Simulation summary

Calculations on Mo_6 cluster supported on a MoTe<sub>2</sub> monolayer (energetically best arrangement flat on the substrate) with r²SCAN+rVV10 (remark: the program warned about an electronic state) yield a minimum Mo–Mo distance within the cluster of 2.12 angstrom, a min. distance to a surface tellurium atom of 2.69 angstrom, a Q<sub>Bader</sub> of the cluster of 0.86 e, a total Hirshfeld spin moment of the cluster of 0.8 Bohr magnetons and an adhesion energy relative to the free cluster frozen in its supported geometry (positive = bound) of 4.41 eV.
Calculations on a 2-atom molybdenum cluster adsorbed on θ-TaN(0001) whose next N sites are all filled by NH (most stable 3D or vertical isomer) with PBEsol (remark: an idealized termination) yield a minimum Mo–Mo distance within the cluster of 2.15 angstrom, a min. distance to a surface nitrogen atom of 2.02 angstrom, a Q<sub>Bader</sub> of the cluster of 0.84 e, a total Hirshfeld spin moment of the cluster of 2.6 Bohr magnetons and an adhesion energy relative to the free cluster frozen in its supported geometry (positive = bound) of 3.53 eV.
Calculations on a 3-atom Mo cluster on Si(111), with one H on each top Si atom (lowest form found, including any reaction with the surface) with r²SCAN+rVV10 (remark: it reacts with the surface, and a lower structure may well be missing) yield a minimum Mo–Mo distance within the cluster of 2.27 angstrom, a min. distance to a surface hydrogen atom of 1.86 angstrom, a Q<sub>Bader</sub> of the cluster of 2.00 e, a total Hirshfeld spin moment of the cluster of 0.2 Bohr magnetons and an adhesion energy relative to the free cluster frozen in its supported geometry (positive = bound) of 6.79 eV.
Calculations on a 6-atom Mo cluster on bare Si0.5Ge0.5(100), with buckled dimers (p(2×2)) (energetically best arrangement flat on the substrate) with r²SCAN+rVV10 (remark: the flat form isn't level) yield a minimum Mo–Mo distance within the cluster of 2.29 angstrom, a min. distance to a surface silicon atom of 2.47 angstrom, a Q<sub>Bader</sub> of the cluster of 1.38 e, a total Hirshfeld spin moment of the cluster of 1.5 Bohr magnetons and an adhesion energy relative to the free cluster frozen in its supported geometry (positive = bound) of 12.66 eV.
Calculations on a 5-atom Mo cluster on Pt(111) (lowest flat-lying form) with r²SCAN+rVV10 (remark: the program warned about an electronic state) yield a minimum Mo–Mo distance within the cluster of 2.37 angstrom, a min. distance to a surface platinum atom of 2.53 angstrom, a Q<sub>Bader</sub> of the cluster of 2.70 e, a total Hirshfeld spin moment of the cluster of 0.5 Bohr magnetons and an adhesion energy relative to the free cluster frozen in its supported geometry (positive = bound) of 16.82 eV.
Calculations on molybdenum cluster (4 atoms) on SiO<sub>2</sub> (α-cristobalite, (101) surface, 4.9 Si-H per nm²) (most stable 3D or vertical isomer) with r²SCAN+rVV10 (remark: the heaped form may be barely stable, or a saddle) yield a minimum Mo–Mo distance within the cluster of 2.09 angstrom, a min. distance to a surface hydrogen atom of 1.84 angstrom, a Q<sub>Bader</sub> of the cluster of 0.63 e, a total Hirshfeld spin moment of the cluster of 0.0 Bohr magnetons and an adhesion energy relative to the free cluster frozen in its supported geometry (positive = bound) of 2.04 eV.
Calculations on a 6-atom Mo cluster on Ag(111) (lowest flat-lying form) with r²SCAN+rVV10 (remark: the program warned about an electronic state) yield a minimum Mo–Mo distance within the cluster of 2.14 angstrom, a min. distance to a surface silver atom of 2.77 angstrom, a Q<sub>Bader</sub> of the cluster of 1.13 e, a total Hirshfeld spin moment of the cluster of 0.1 Bohr magnetons and an adhesion energy relative to the free cluster frozen in its supported geometry (positive = bound) of 8.74 eV.
With r²SCAN+rVV10, we obtain for cluster of 6 Mo atoms on Cu(111) (energetically best arrangement flat on the substrate) a minimum Mo–Mo distance within the cluster of 2.14 angstrom, a min. distance to a surface copper atom of 2.57 angstrom, a Q<sub>Bader</sub> of the cluster of 1.11 e, a total Hirshfeld spin moment of the cluster of 0.0 Bohr magnetons and an adhesion energy relative to the free cluster frozen in its supported geometry (positive = bound) of 11.74 eV.
With r²SCAN+rVV10, we obtain for Mo 6-atom cluster supported on TiN(111) with a complete F layer occupying the next layer of N sites (most stable 3D or vertical isomer) (remark: an idealized termination) a minimum Mo–Mo distance within the cluster of 2.22 angstrom, a min. distance to a surface fluorine atom of 2.21 angstrom, a Q<sub>Bader</sub> of the cluster of 0.90 e, a total Hirshfeld spin moment of the cluster of 1.0 Bohr magnetons and an adhesion energy relative to the free cluster frozen in its supported geometry (positive = bound) of 2.07 eV.
With r²SCAN+rVV10, we obtain for a cluster of 5 Mo atoms on the bare ZrN(100) surface (most stable 3D or vertical isomer) a minimum Mo–Mo distance within the cluster of 2.44 angstrom, a min. distance to a surface nitrogen atom of 2.06 angstrom, a Q<sub>Bader</sub> of the cluster of -0.42 e, a total Hirshfeld spin moment of the cluster of 0.0 Bohr magnetons and an adhesion energy relative to the free cluster frozen in its supported geometry (positive = bound) of 11.78 eV.
Calculations on a cluster of 4 Mo atoms on the bare MgO(100) surface (energetically best arrangement flat on the substrate) with r²SCAN+rVV10 yield a minimum Mo–Mo distance within the cluster of 2.27 angstrom, a min. distance to a surface oxygen atom of 2.21 angstrom, a Q<sub>Bader</sub> of the cluster of -0.22 e, a total Hirshfeld spin moment of the cluster of 1.6 Bohr magnetons and an adhesion energy relative to the free cluster frozen in its supported geometry (positive = bound) of 3.88 eV.
With r²SCAN+rVV10, we obtain for a 5-atom Mo cluster on monolayer 1T-HfS2 (lowest heaped or upright form) a minimum Mo–Mo distance within the cluster of 2.20 angstrom, a min. distance to a surface sulfur atom of 2.33 angstrom, a Q<sub>Bader</sub> of the cluster of 1.83 e, a total Hirshfeld spin moment of the cluster of 0.0 Bohr magnetons and an adhesion energy relative to the free cluster frozen in its supported geometry (positive = bound) of 7.68 eV.
With r²SCAN+rVV10, we obtain for a supported Mo cluster (2 atoms) on clean TiO<sub>2</sub>(110) in the rutile structure (energetically best arrangement flat on the substrate) (remark: depends on the slab's thickness) a minimum Mo–Mo distance within the cluster of 2.36 angstrom, a min. distance to a surface oxygen atom of 1.98 angstrom, a Q<sub>Bader</sub> of the cluster of 1.33 e, a total Hirshfeld spin moment of the cluster of 0.1 Bohr magnetons and an adhesion energy relative to the free cluster frozen in its supported geometry (positive = bound) of 4.33 eV.